MgHg4Te5 (Cm); HSE06; calculated largest energy gap near the Fermi level: 0.272 eV; calculated energy separation between the highest filled and lowest empty states: 0.272 eV
Föppl-structure LiO, substitutional K impurity at the Li site (site 2 of 2), substitution level 1/16; PBEsol+D3; ΔE<sub>sub</sub>: 3.8 eV
ordered Cd<sub>0.25</sub>Hg<sub>0.75</sub>S<sub>0.25</sub>Te<sub>0.75</sub> (No. 160), substitutional Cu impurity at the Cd site, substitution level 1/4; PET-OMat-S (machine-learned potential); ΔE<sub>sub</sub>: 0.9 eV
cubic Pt<sub>3</sub>Al, substitutional In impurity at the Pt site, substitution level 1/24; HSE06; density of states within about 0.4 eV of the Fermi energy: 0.383 states/eV per atom
intermetallic Au<sub>2</sub>CuSn<sub>3</sub> (No. 182); HISS; calculated electronic band gap: 0.0 eV
matlockite-type BiOCl, neutral O vacancy, 24-atom supercell; LDA; calculated largest energy gap near the Fermi level: 1.458 eV; calculated energy separation between the highest filled and lowest empty states: 1.458 eV [experiment: undoped BiOCl (P4/nmm): band gap 3.22 eV]
FeCo4Ni8 (C2/m), (100) surface, 3.9 Å film; HSE06; density of states within about 0.2 eV of the Fermi energy: 0.205 states/eV per atom; electron spin polarization in an energy window around E<sub>F</sub>: 12.70 %; maximum local spin moment: 3.155 μ_B
TiTa<sub>3</sub>Nb<sub>2</sub>C<sub>3</sub> (titanium tantalum niobium carbide) (No. 156), neutral C vacancy (site 1 of 3), 36-atom supercell; r2SCAN; density of states within about 0.4 eV of the Fermi energy: 0.564 states/eV per atom